Y at an Ru site in a-Ru$_{37}$Ta$_{37}$N$_{26}$, mean across local environments, one per site / PBEsol on r2SCAN geometries (remark: not checked against measurements; a learned potential made the glass; some hops differ from the host atom's; only 1 site gave a value; sites were chosen for an easy hop of the host's atom) / binding energy to a neighboring Ru vacancy (positive = attractive) 0.22 eV
Re at an Ru site in a-Ru$_{70}$Ta$_{30}$, mean across local environments, one per site / PBEsol on r2SCAN geometries (remark: not checked against measurements; a learned potential made the glass; sites were chosen for an easy hop of the host's atom) / binding energy to a neighboring Ru vacancy (positive = attractive) 0.02 eV / barrier to jump into a neighbouring Ru vacancy 0.43 eV
Pd at an Ru site in a-Ru$_{37}$Ta$_{37}$N$_{26}$, mean across local environments, one per site / PBEsol on r2SCAN geometries (remark: not checked against measurements; a learned potential made the glass; only 2 sites gave a value; sites were chosen for an easy hop of the host's atom) / binding energy to a neighboring Ru vacancy (positive = attractive) 0.04 eV
B at an Ru site in a-Ru$_{50}$Ti$_{50}$, mean across local environments, one per site / PBEsol on r2SCAN geometries (remark: not checked against measurements; a learned potential made the glass; only 1 site gave a value; sites were chosen for an easy hop of the host's atom) / binding energy to a neighboring Ru vacancy (positive = attractive) -0.27 eV / barrier to jump into a neighbouring Ru vacancy 0.64 eV
P at an Ru site in a-Ru$_{80}$P$_{20}$, mean across local environments, one per site / RPBE on r2SCAN geometries (remark: not checked against measurements; a learned potential made the glass; some hops differ from the host atom's; sites were chosen for an easy hop of the host's atom) / binding energy to a neighboring Ru vacancy (positive = attractive) 0.15 eV
Be on Ru's site in amorphous Ru50Ti50, mean over sites / PBEsol on r2SCAN geometries (remark: not checked against measurements; a learned potential made the glass; sites were chosen for an easy hop of the host's atom) / binding energy to a neighboring Ru vacancy (positive = attractive) -0.37 eV / barrier to jump into a neighbouring Ru vacancy 0.50 eV
Be at an Ru site in a-Ru$_{80}$P$_{20}$, mean across local environments, one per site / r2SCAN (remark: not checked against measurements; a learned potential made the glass; sites were chosen for an easy hop of the host's atom) / binding energy to a neighboring Ru vacancy (positive = attractive) 0.03 eV
V on Ru's site in amorphous Ru46W28N26, mean over sites / PBEsol on r2SCAN geometries (remark: not checked against measurements; a learned potential made the glass; some hops don't start from their lowest state; some hops differ from the host atom's; only 2 sites gave a value; sites were chosen for an easy hop of the host's atom) / binding energy to a neighboring Ru vacancy (positive = attractive) 0.06 eV
Re on Ru's site in amorphous Ru50Zr50, mean over sites / PBEsol on r2SCAN geometries (remark: not checked against measurements; a learned potential made the glass; sites were chosen for an easy hop of the host's atom) / binding energy to a neighboring Ru vacancy (positive = attractive) 0.01 eV / barrier to jump into a neighbouring Ru vacancy 1.27 eV